DFT results

With r²SCAN, we obtain for MnInSi [#4] a density of 6.19 g/cm³, an energy above competing phases of 155 meV/atom, a cohesive energy of 3.50 eV/atom and a states at Fermi level of 0.41 per eV per atom.